Relaxed structures from a DFT study of these cases, among others:
- the reaction SrI* + F* + HI(g) → SrI2* + HF(g) at a top Sr atom (originally bonded to 7 F) on SrF2(111)
- the reaction SrI2* → Sr vacancy + SrI2(g) at a top Sr atom (originally bonded to 7 F) on SrF2(111)
- the reaction Sr* + 2 F* → Sr vacancy + SrF2(g) at a top Sr atom (originally bonded to 7 F) on SrF2(111)
- the reaction Sr* + 2 F* + 2 HI(g) → Sr vacancy + SrI2(g) + 2 HF(g) at a top Sr atom (originally bonded to 7 F) on SrF2(111)
- the etch reaction SrF2(s) + 2 HI(g) → SrI2(g) + 2 HF(g) of bulk SrF2 (Fm-3m)
- the reaction SrI* + F* + SiI4(g) → SrI2* + SiFI3(g) at a top Sr atom (originally bonded to 7 F) on SrF2(111)
- the reaction Sr* + 2 F* + 2 SiI4(g) → Sr vacancy + SrI2(g) + 2 SiFI3(g) at a top Sr atom (originally bonded to 7 F) on SrF2(111)
- a top Sr atom (originally bonded to 7 F) carrying 1 I (the surface has 1 F fewer) on SrF2(111)

They can include metastable forms and reference structures, such as a clean host or a free molecule. Learned potentials proposed many of the starting structures, and made any amorphous part.

A slab (52 F, 2 I and 27 Sr atoms), relaxed in r2SCAN+rVV10 with the first 18 atoms held:
81
Lattice="12.2258 0 0 6.1129 10.5879 0 0 0 27.5" pbc="T T F"
F 2.039 3.528 6.001
F 6.114 3.528 6.001
F 10.19 3.528 6
F 4.077 7.057 6.001
F 8.152 7.057 6.001
F 12.227 7.057 6.001
F 6.114 10.587 6.001
F 10.19 10.587 6
F 14.265 10.586 6.001
Sr 4.076 2.352 6.808
Sr 8.152 2.352 6.808
Sr 12.227 2.352 6.808
Sr 6.114 5.881 6.809
Sr 10.189 5.881 6.808
Sr 14.265 5.881 6.808
Sr 8.152 9.41 6.808
Sr 12.227 9.41 6.808
Sr 16.302 9.41 6.809
F 4.076 4.702 7.645
F 6.114 8.234 7.634
F 14.262 8.235 7.645
F 2.038 1.178 7.66
F 6.113 1.174 7.655
F 10.193 1.178 7.652
F 8.156 4.705 7.652
F 12.224 4.703 7.666
F 10.192 8.231 7.659
F 4.076 2.347 9.296
F 8.152 2.352 9.283
F 12.228 2.357 9.294
F 6.116 5.875 9.271
F 10.195 5.88 9.293
F 14.258 5.878 9.28
F 8.158 9.414 9.281
F 12.222 9.412 9.296
F 16.298 9.415 9.27
Sr 2.033 1.181 10.148
Sr 6.114 1.175 10.14
Sr 10.197 1.179 10.127
Sr 4.079 4.705 10.115
Sr 8.158 4.708 10.127
Sr 6.109 8.231 10.089
Sr 10.19 8.226 10.147
Sr 14.265 8.237 10.115
Sr 12.22 4.701 10.157
F 8.134 7.065 10.948
F 16.297 7.054 10.937
F 6.111 10.568 10.948
F 8.175 0.014 10.977
F 6.139 3.541 10.977
F 10.176 3.521 10.986
F 14.26 3.553 10.987
F 12.246 7.041 10.988
F 10.164 10.572 11.012
F 6.079 8.214 12.55
F 1.95 1.24 12.631
F 6.109 1.172 12.587
F 10.271 1.207 12.63
F 4.101 4.708 12.573
F 8.219 4.76 12.631
F 10.2 8.125 12.631
F 14.279 8.253 12.573
F 12.154 4.662 12.701
Sr 4.075 7.057 13.423
Sr 8.055 7.105 13.433
Sr 6.106 10.48 13.433
Sr 8.162 0.004 13.454
Sr 6.124 3.537 13.453
Sr 10.106 3.48 13.487
Sr 2.129 3.582 13.471
Sr 12.318 7.11 13.471
Sr 10.182 10.583 13.482
F 8.144 9.406 14.136
F 8.113 2.33 14.187
F 4.113 2.357 14.196
F 6.078 5.884 14.193
F 14.312 5.908 14.186
F 12.249 9.44 14.196
F 16.287 9.377 14.193
I 12.285 2.242 15.703
I 10.124 5.987 15.702

A molecule (2 I and 1 Sr atoms), relaxed in r2SCAN+rVV10:
3
pbc="F F F"
Sr -0.012 0.008 -0.003
I 0.667 -0.21 -2.908
I -0.654 0.202 2.911
